How well do first-principles methods describe NbMoN (P4/nmm)?

Lattice constant c. Calculations give 7.797 Å with DFT-r2SCAN. Measurements give 7.799 Å.

Lattice constant a. Calculations give 3.091 Å with DFT-r2SCAN. Experiment gives 3.095 Å.